Calculations on Er on Al's site in rhombohedral LaAlO3 (R-3c) with DD-RSH-CAM yield a nearest-neighbor Er-O distance (charge state +1) of 2.11 Å, a magnitude of the Er displacement from its lattice site for defect charge +1 of 0.05 Å, a nearest-neighbor Er-O distance (charge state 0) of 2.11 Å and a magnitude of the Er displacement from its lattice site for defect charge 0 of 0.00 Å.